Calculated properties

Calculations on Bi3SnK5 (space group P21/c) with r²SCAN+rVV10 yield a hole eff. mass (b direction) of 0.22 mₑ, an effective hole mass mh along the reciprocal axis a* of 1.7 mₑ and a c-axis hole mass mh,c of 2.4 mₑ.